Calculated properties

LDA gives tetragonal Hf<sub>3</sub>Au [P4/mmm] (remark: doubtful: it includes the strain energy of another functional's geometry) a ΔE<sub>f</sub> of -0.3 eV per atom. WC predicts that Sc3TaSn2 [P-3m1] (remark: doubtful: it includes the strain energy of another functional's geometry) has a ΔE<sub>f</sub> of -0.5 eV per atom.